DFT results

[r2SCAN on r2SCAN+rVV10 geometries] (2×2)-O_hcp/Ru(0001) at θ_O = 0.25, surface Ru atom (bonded to 9 Ru, and to F of the adsorbate; 1.2 Å below the adsorbate-free surface's top heavy atom) beside intact adsorbed ClF3, adsorbate coverage of 0.99 per nm² (remark: partly dissociated, with a bond stretched by over 18%; at best metastable, as a reacted form is lower): initial-state Bader charge of Ru (no core hole) = 0.24 e, Bader charge on Ru in the core-hole state, including the charge of the hole = -0.07 e
[r2SCAN on r2SCAN+rVV10 geometries] bare RuAl(110) surface, surface Ru atom (bonded to 6 Al and 4 Ru, and to N of the adsorbate; 0.2 Å above the adsorbate-free surface's top heavy atom; one of 2 alike) beside intact adsorbed Zr(NMe2)4, adsorbate coverage of 1.00 per nm²: initial-state Bader charge of Ru (no core hole) = -1.55 e, Bader charge on Ru in the core-hole state, including the charge of the hole = -1.41 e